Simulation summary

tetragonal NbCaNO$_{2}$ (space group P4mm) | r²SCAN | elastic constant C$_{33}$: 89.10 GPa | elastic constant C$_{44}$: 40.30 GPa | polycrystalline Poisson's ratio ν (Hill average): 0.295 | longitudinal sound velocity v$_{l}$ (polycrystalline): 6.225 km/s | polycrystalline transverse sound velocity: 3.359 km/s | θ$_{D}$ from the mean sound velocity: 466.4 K
Ti2NbAl5 (space group I4/mmm) | PBEsol | elastic constant C$_{33}$: 204.6 GPa | elastic constant C$_{44}$: 110.4 GPa | polycrystalline Poisson's ratio ν (Hill average): 0.237 | longitudinal sound velocity v$_{l}$ (polycrystalline): 7.370 km/s | polycrystalline transverse sound velocity: 4.325 km/s | θ$_{D}$ from the mean sound velocity: 570.4 K
rhombohedral TiSc$_{2}$CaO$_{6}$ (space group R-3) | PBEsol | elastic constant C$_{33}$: 137.6 GPa | elastic constant C$_{44}$: 39.69 GPa | polycrystalline Poisson's ratio ν (Hill average): 0.258 | longitudinal sound velocity v$_{l}$ (polycrystalline): 7.547 km/s | polycrystalline transverse sound velocity: 4.312 km/s | θ$_{D}$ from the mean sound velocity: 606.7 K
trigonal Sc$_{2}$LaNS$_{2}$ (space group P-3m1) | HSE06 | elastic constant C$_{33}$: 208.2 GPa | elastic constant C$_{44}$: 93.13 GPa | polycrystalline Poisson's ratio ν (Hill average): 0.250 | longitudinal sound velocity v$_{l}$ (polycrystalline): 6.567 km/s | polycrystalline transverse sound velocity: 3.793 km/s | θ$_{D}$ from the mean sound velocity: 484.8 K
tetragonal PtCaN (space group P4$_{2}$/mmc) | PBEsol | elastic constant C$_{33}$: 118.3 GPa | elastic constant C$_{44}$: 34.41 GPa | polycrystalline Poisson's ratio ν (Hill average): 0.307 | longitudinal sound velocity v$_{l}$ (polycrystalline): 4.735 km/s | polycrystalline transverse sound velocity: 2.500 km/s | θ$_{D}$ from the mean sound velocity: 327.4 K
tetragonal Pt$_{2}$PdFe (space group P4/mmm) | HSE06 | elastic constant C$_{33}$: 308.6 GPa | elastic constant C$_{44}$: 115.4 GPa | largest on-site spin moment: 3.835 μ_B | polycrystalline Poisson's ratio ν (Hill average): 0.320 | longitudinal sound velocity v$_{l}$ (polycrystalline): 4.723 km/s | polycrystalline transverse sound velocity: 2.429 km/s
rhombohedral ordered LaP$_{0.5}$As$_{0.5}$ (space group R-3m) | PBEsol | elastic constant C$_{33}$: 115.0 GPa | elastic constant C$_{44}$: 60.30 GPa | polycrystalline Poisson's ratio ν (Hill average): 0.253 | longitudinal sound velocity v$_{l}$ (polycrystalline): 4.805 km/s | polycrystalline transverse sound velocity: 2.764 km/s | θ$_{D}$ from the mean sound velocity: 302.4 K
Na2CaPbBr6 (space group R3, #146) | PBEsol | elastic constant C$_{33}$: 28.46 GPa | elastic constant C$_{44}$: 9.60 GPa | polycrystalline Poisson's ratio ν (Hill average): 0.346 | longitudinal sound velocity v$_{l}$ (polycrystalline): 2.762 km/s | polycrystalline transverse sound velocity: 1.341 km/s | θ$_{D}$ from the mean sound velocity: 141.8 K
hexagonal Sc$_{2}$GeS (space group P6$_{3}$/mmc) | HSE06 | elastic constant C$_{33}$: 183.4 GPa | elastic constant C$_{44}$: 56.51 GPa | polycrystalline Poisson's ratio ν (Hill average): 0.264 | longitudinal sound velocity v$_{l}$ (polycrystalline): 5.979 km/s | polycrystalline transverse sound velocity: 3.385 km/s | θ$_{D}$ from the mean sound velocity: 414.6 K
tetragonal VYSe$_{4}$ (space group I4$_{1}$/amd) | PBEsol | elastic constant C$_{33}$: 105.6 GPa | elastic constant C$_{44}$: 18.11 GPa | polycrystalline Poisson's ratio ν (Hill average): 0.360 | longitudinal sound velocity v$_{l}$ (polycrystalline): 3.929 km/s | polycrystalline transverse sound velocity: 1.839 km/s | θ$_{D}$ from the mean sound velocity: 206.1 K
tetragonal Al$_{3}$CuBa (space group I4mm) | PBEsol | elastic constant C$_{33}$: 86.38 GPa | elastic constant C$_{44}$: 51.17 GPa | orientationally averaged unscreened plasma frequency: 4.909 eV | ħω_p,ab: 5.193 eV | Drude plasma frequency for light polarized along c: 4.287 eV | product of resistivity and electron mean free path, averaged over directions: 13.16 10⁻¹⁶ Ω m²
tetragonal AlMgZr$_{8}$ (space group P4/m) | HSE06 | elastic constant C$_{33}$: 104.6 GPa | elastic constant C$_{44}$: 60.75 GPa | polycrystalline Poisson's ratio ν (Hill average): 0.304 | longitudinal sound velocity v$_{l}$ (polycrystalline): 4.908 km/s | polycrystalline transverse sound velocity: 2.605 km/s | θ$_{D}$ from the mean sound velocity: 307.9 K
hexagonal AlNi$_{6}$Nb (space group P-6m2) | PBEsol | elastic constant C$_{33}$: 406.9 GPa | elastic constant C$_{44}$: 67.80 GPa | polycrystalline Poisson's ratio ν (Hill average): 0.318 | longitudinal sound velocity v$_{l}$ (polycrystalline): 6.306 km/s | polycrystalline transverse sound velocity: 3.261 km/s | θ$_{D}$ from the mean sound velocity: 482.8 K
hexagonal Zn$_{2}$Ca$_{2}$SiAs (space group P-6m2) | PBEsol | elastic constant C$_{33}$: 56.58 GPa | elastic constant C$_{44}$: 29.31 GPa | orientationally averaged unscreened plasma frequency: 3.503 eV | ħω_p,ab: 3.975 eV | Drude plasma frequency for light polarized along c: 2.287 eV | product of resistivity and electron mean free path, averaged over directions: 18.38 10⁻¹⁶ Ω m²
tetragonal ZnCu$_{2}$CdBa (space group I-4m2) | PBEsol (remark: doubtful: it relaxed to a cell whose proportions differ from the given one's by over 8%) | elastic constant C$_{33}$: 75.23 GPa | elastic constant C$_{44}$: 24.28 GPa | polycrystalline Poisson's ratio ν (Hill average): 0.373 | longitudinal sound velocity v$_{l}$ (polycrystalline): 3.296 km/s | polycrystalline transverse sound velocity: 1.483 km/s | θ$_{D}$ from the mean sound velocity: 180.9 K
tetragonal AlHg$_{3}$La (space group I4mm) | PBEsol | elastic constant C$_{33}$: 106.4 GPa | elastic constant C$_{44}$: 32.48 GPa | polycrystalline Poisson's ratio ν (Hill average): 0.344 | longitudinal sound velocity v$_{l}$ (polycrystalline): 3.190 km/s | polycrystalline transverse sound velocity: 1.555 km/s | θ$_{D}$ from the mean sound velocity: 181.8 K